Simulation summary

With DFT-LDA, we obtain for the neutral point defect As$_\text{In}$ (site 3 of 4) in In$_{4}$AlP$_{2}$As$_{3}$ (Imm2) (30-atom supercell, referenced to the pure elements) (remark: doubtful: it includes the strain energy of another functional's geometry) an E$_{f}$ of 1.83 eV.
Calculations on the neutral point defect I$_\text{Na}$ (site 1 of 2) in ordered Rb$_{0.2}$Na$_{0.8}$I (C2/m) (30-atom supercell, referenced to the pure elements) with r2SCAN+rVV10 (remark: doubtful: it includes the strain energy of another functional's geometry) yield an E$_{f}$ of 3.01 eV.
With SevenNet-l3i5 (machine-learned potential), we obtain for the neutral point defect Li$_\text{Cd}$ in Rb$_{2}$LiCdF$_{6}$ (Fm$\bar{3}$m) (40-atom supercell, referenced to the pure elements) an E$_{f}$ of 1.31 eV.
With OFR2, we obtain for the neutral point defect Vac$_\text{Al}$ (next to 6 Al and 6 Zr) in Zr$_{2}$Ta$_{2}$AlC$_{3}$ (P3m1) (48-atom supercell, referenced to the pure elements) (remark: doubtful: it includes the strain energy of another functional's geometry) an E$_{f}$ of 3.07 eV.
Calculations on the neutral point defect Si$_\text{Ge}$ (site 1 of 7) in ordered Sn$_{0.1875}$Ge$_{0.4375}$Si$_{0.375}$ (Cm) (48-atom supercell, referenced to the pure elements) with DFT (PBEsol) yield an E$_{f}$ of 0.07 eV.
Calculations on the neutral point defect Ni$_\text{Cu}$ in Sc$_{2}$HfNiCu$_{2}$Al$_{3}$ (Cm) (27-atom supercell, referenced to the pure elements) with DFT (PBEsol) yield an E$_{f}$ of -0.63 eV.
Calculations on the neutral point defect Vac$_\text{Pt}$ in CaCuPtO$_{4}$ (Imma) (28-atom supercell, referenced to the pure elements) with SOGGA11 yield an E$_{f}$ of 2.64 eV.
Calculations on the neutral point defect Fe$_\text{S}$ in eldfellite (NaFeS$_{2}$O$_{8}$) (36-atom supercell, referenced to the pure elements) with HSE06 hybrid DFT (remark: not the ground state; doubtful: it includes the strain energy of another functional's geometry) yield an E$_{f}$ of 4.66 eV.
Calculations on the neutral point defect Vac$_\text{Cl}$ in Fr$_{2}$NaFeCl$_{6}$ (Fm$\bar{3}$m) (30-atom supercell, referenced to the pure elements) with DFT (PBEsol) yield an E$_{f}$ of 1.30 eV.
With HSE06 hybrid DFT, we obtain for the neutral point defect Vac$_\text{P}$ in Y$_{4}$AsPSe$_{2}$ (P2/m) (32-atom supercell, referenced to the pure elements) (remark: doubtful: it includes the strain energy of another functional's geometry) an E$_{f}$ of 4.50 eV.
With r2SCAN meta-GGA, we obtain for the neutral point defect Vac$_\text{C}$ (next to 3 Al and 3 Ti) in Al$_{4}$Ti$_{2}$C$_{5}$ (R$\bar{3}$m) (33-atom supercell, referenced to the pure elements) an E$_{f}$ of 0.80 eV.
Calculations on the neutral point defect Vac$_\text{Ag}$ (site 1 of 2) in Ag$_{4}$Al$_{3}$ (R3) (28-atom supercell, Ag-rich conditions) with DFT-LDA (remark: doubtful: it includes the strain energy of another functional's geometry) yield an E$_{f}$ of 0.92 eV.